Computed values

Calculations on LuSF in P4/nmm with DFT-r2SCAN yield a bulk modulus of 122 GPa.